DFT results

| Formula | Case | Method | Remark | Bader charge of Ta (ground state) [e] | Bader charge of Ta (with the core hole, counting its charge) [e] |
|---|---|---|---|---|---|
| distorted, bare (100) slab of cubic TaN | surface Ta atom (bonded to 5 N and H, and to C of the adsorbate; 0.6 Å below the adsorbate-free surface's top heavy atom) beside intact adsorbed AlMe2(OiPr), coverage = 0.65/nm2 | r2SCAN on r2SCAN+rVV10 geometries | the thin slab distorts; the surface is metastable, as it has a lower form | 1.71 | 1.20 |
| pristine tantalum (110) substrate | surface Ta atom (bonded to 14 Ta, and to N of the adsorbate; 2.2 Å below the adsorbate-free surface's top heavy atom) beside adsorbed atomic N, coverage = 0.81/nm2 | r2SCAN on r2SCAN+rVV10 geometries | - | 0.32 | -0.56 |